When a neutral Pt-site vacancy (next to 4 Ga and 8 Pt) in GaPt₆Nb (P4/mmm) (32-atom simulation cell, with respect to the elemental phases) is calculated with r2SCAN, the defect formation energy is 1.12 eV.

We ran PBEsol on a substitutional In impurity at the Se site in Gd₅Se₂O₁₀Br₃ (C2/m) (substitution level 1/4) (remark: doubtful: the run may have ended in a false, metastable or unconverged electronic or spin state) and found that its net spin magnetic moment per cell is 71 μ_B.

We ran r2SCAN+SOC on AlPt₆Y₂ (C2/m) and found that its density of states within about 0.2 eV of the Fermi energy is 0.427 states/eV per atom.

We ran r2SCAN on a neutral Hf-site vacancy (site 3 of 3) in Hf₅ScN₅ (P1̄) (supercell size: 33 atoms) and found that its density of states within about 0.4 eV of the Fermi energy is 0.299 states/eV per atom.

When the (112̄0) face of lutetium oxyselenide (P3̄m1) (3.7 Å slab) is calculated with PBEsol+D3, the ionization energy is 4.86 eV.

When the (100) surface of NpOS (P4/nmm) (5.6 Å film) is calculated with PBEsol, the ⟨dNN⟩ is 2.363 Å, the height difference between the highest and lowest nuclei in the film is 5.092 Å and the min. internuclear distance is 2.096 Å.

We ran PBEsol+DMFT on the (100) face of Ti₂ZrScP₂ (I4mm) (5.5 Å slab) and found that its maximum long-time d-shell magnetic moment in the paramagnetic phase is 0.595 μ_B, its maximum instantaneous local moment of a d shell is 1.734 μ_B and its mass enhancement m*/m is 1.258.

We ran MACE-MPA-0 (machine-learned potential) on Al₃PAs₂ (P6₃mc) and found that its G_VRH is 35.64 GPa, its isotropic Young's modulus in the Voigt–Reuss–Hill (VRH) scheme is 93.93 GPa, its elastic stiffness coefficient c11 is 133.0 GPa, its elastic stiffness coefficient c12 is 66.05 GPa, its elastic stiffness coefficient c13 is 52.89 GPa and its elastic stiffness coefficient c33 is 165.4 GPa.

We ran r2SCAN on the (101̄0) face of Al₃Cu₂PtZr₃ (P6̄2m) (17.0 Å slab) and found that its ⟨dNN⟩ is 2.582 Å, its height difference between the highest and lowest nuclei in the film is 15.84 Å and its min. internuclear distance is 2.466 Å.

We ran r2SCAN+SOC on the (110) face of Zr₂Hf₃C₂N₃ (I4mm) (6.8 Å slab) (remark: doubtful: it includes the strain energy of another functional's geometry) and found that its E_surf is 1.69 J m-2.

We ran r2SCAN on the (100) face of NiLa₅Te₂ (Pbam) (4.0 Å slab) and found that its vacuum work function is 2.71 eV.

When the (110) face of platinum (I4/mmm) (21.3 Å slab) is calculated with WC (remark: doubtful: it includes the strain energy of another functional's geometry), the E_surf is 1.73 J m-2. Experiment gives Pt (Fm-3m) a mean surface energy of 2.28 J/m² (polycrystal).